DFT results

PET-OMat-S (machine-learned potential) run on intermetallic Sc2Ag3 [No. 139] finished: Voigt–Reuss–Hill shear modulus = 30.62 GPa, Hill Young's modulus E_H = 81.47 GPa, single-crystal elastic constant C11 = 97.76 GPa, single-crystal elastic constant C12 = 75.96 GPa, single-crystal elastic constant C13 = 64.06 GPa, single-crystal elastic constant C33 = 116.0 GPa
SevenNet-0 (machine-learned potential) run on barium indium arsenide (BaInAs) [No. 62] finished: Voigt–Reuss–Hill shear modulus = 10.98 GPa, Hill Young's modulus E_H = 29.07 GPa, highest Γ-point phonon frequency of the simulation cell = 139.5 cm⁻¹, ν_VRH = 0.324, v_L (polycrystal) = 2.790 km s⁻¹, transverse wave speed c_T in a polycrystalline solid = 1.423 km s⁻¹
PET-MAD-S 1.6 (machine-learned potential) run on francium yttrium oxide (FrYO2) [No. 194] finished: Voigt–Reuss–Hill shear modulus = 31.97 GPa, Hill Young's modulus E_H = 85.95 GPa, single-crystal elastic constant C11 = 180.4 GPa, single-crystal elastic constant C12 = 62.64 GPa, single-crystal elastic constant C13 = 37.93 GPa, single-crystal elastic constant C33 = 191.1 GPa
PET-OMAD-S (machine-learned potential) run on Sr2NH [No. 227] finished: Voigt–Reuss–Hill shear modulus = 38.09 GPa, Hill Young's modulus E_H = 89.48 GPa, single-crystal elastic constant C11 = 86.19 GPa, single-crystal elastic constant C12 = 25.63 GPa, single-crystal elastic constant C44 = 44.42 GPa, ν_VRH = 0.174
PBEsol run on AgInSeTe [Cc] finished: Voigt–Reuss–Hill shear modulus = 14.29 GPa, Hill Young's modulus E_H = 39.04 GPa, ν_VRH = 0.366, v_L (polycrystal) = 3.380 km s⁻¹, transverse wave speed c_T in a polycrystalline solid = 1.552 km s⁻¹, θ_D from the mean sound velocity = 167.5 K
rVV10 run on Ca2MnRe3O16 [Cm] finished: Voigt–Reuss–Hill shear modulus = 14.66 GPa, Hill Young's modulus E_H = 36.57 GPa, highest Γ-point phonon frequency of the simulation cell = 985.4 cm⁻¹, ΔE_mix vs. P-3m1 CaMn2O8 and P-3m1 CaRe2O8 = 1.244 meV per atom, ν_VRH = 0.247, v_L (polycrystal) = 3.093 km s⁻¹
r2SCAN run on In2SiS [No. 115] finished: Voigt–Reuss–Hill shear modulus = 26.48 GPa, Hill Young's modulus E_H = 68.41 GPa, single-crystal elastic constant C11 = 101.9 GPa, single-crystal elastic constant C12 = 29.03 GPa, single-crystal elastic constant C13 = 43.33 GPa, single-crystal elastic constant C33 = 64.24 GPa
MACE-MPA-0 (machine-learned potential) run on rhodium manganese nickel selenide (Rh4MnNiSe12) [No. 2] finished: Voigt–Reuss–Hill shear modulus = 33.18 GPa, Hill Young's modulus E_H = 87.35 GPa, highest Γ-point phonon frequency of the simulation cell = 202.2 cm⁻¹, ΔE_mix vs. C2/m Rh2NiSe6 and C2/m Rh2MnSe6 = 0.819 meV per atom, ν_VRH = 0.316, v_L (polycrystal) = 4.218 km s⁻¹
PBEsol run on Sn2BiSbSe5 [Cm] finished: Voigt–Reuss–Hill shear modulus = 21.88 GPa, Hill Young's modulus E_H = 55.58 GPa, ν_VRH = 0.270, v_L (polycrystal) = 3.305 km s⁻¹, transverse wave speed c_T in a polycrystalline solid = 1.856 km s⁻¹, θ_D from the mean sound velocity = 202.6 K
MACE-MPA-0 (machine-learned potential) run on intermetallic Ti6MoWFe4 [No. 139] finished: Voigt–Reuss–Hill shear modulus = 66.91 GPa, Hill Young's modulus E_H = 178.7 GPa, highest Γ-point phonon frequency of the simulation cell = 314.3 cm⁻¹, ΔE_mix vs. P4/mmm Ti3MoFe2 and P4/mmm Ti3WFe2 = 1.102 meV per atom, ν_VRH = 0.335, v_L (polycrystal) = 5.890 km s⁻¹
SevenNet-l3i5 (machine-learned potential) run on Sb4As2Se3 [No. 12] (remark: doubtful: it relaxed to a cell whose proportions differ from the given one's by over 8%) finished: Voigt–Reuss–Hill shear modulus = 9.48 GPa, Hill Young's modulus E_H = 24.25 GPa, ν_VRH = 0.279, v_L (polycrystal) = 2.416 km s⁻¹, transverse wave speed c_T in a polycrystalline solid = 1.337 km s⁻¹, θ_D from the mean sound velocity = 142.1 K
PET-OMAD-S (machine-learned potential) run on Ba2Y2Te3SeH2 [No. 69] finished: Voigt–Reuss–Hill shear modulus = 25.79 GPa, Hill Young's modulus E_H = 64.36 GPa, highest Γ-point phonon frequency of the simulation cell = 1501 cm⁻¹, ΔE_mix vs. P4/mmm BaYSe2H and P4/mmm BaYTe2H = 8.582 meV per atom, ν_VRH = 0.248, v_L (polycrystal) = 3.831 km s⁻¹
PET-MAD-S 1.6 (machine-learned potential) run on strontium magnesium aluminum silicide (SrMgAl3Si) [No. 156] finished: Voigt–Reuss–Hill shear modulus = 28.32 GPa, Hill Young's modulus E_H = 70.55 GPa, highest Γ-point phonon frequency of the simulation cell = 325.6 cm⁻¹, ΔE_mix vs. P6/mmm SrMgSi4 and P6/mmm SrMgAl4 = -31.52 meV per atom, ν_VRH = 0.246, v_L (polycrystal) = 5.430 km s⁻¹
r2SCAN+D3(BJ) run on hafnium selenide (HfSe2) [No. 166] finished: Voigt–Reuss–Hill shear modulus = 18.63 GPa, Hill Young's modulus E_H = 47.30 GPa, single-crystal elastic constant C11 = 125.2 GPa, single-crystal elastic constant C12 = 25.10 GPa, single-crystal elastic constant C13 = 8.58 GPa, single-crystal elastic constant C33 = 34.49 GPa
PET-OMAD-S (machine-learned potential) run on In5N2PAs2 [No. 160] finished: Voigt–Reuss–Hill shear modulus = 28.04 GPa, Hill Young's modulus E_H = 74.49 GPa, single-crystal elastic constant C11 = 108.4 GPa, single-crystal elastic constant C12 = 52.16 GPa, single-crystal elastic constant C13 = 46.71 GPa, single-crystal elastic constant C33 = 146.8 GPa
PBEsol run on magnesium mercury zinc sulfide (Mg2HgZnS4) [No. 121] finished: Voigt–Reuss–Hill shear modulus = 20.51 GPa, Hill Young's modulus E_H = 55.53 GPa, single-crystal elastic constant C11 = 80.40 GPa, single-crystal elastic constant C12 = 57.01 GPa, single-crystal elastic constant C13 = 54.73 GPa, single-crystal elastic constant C33 = 76.03 GPa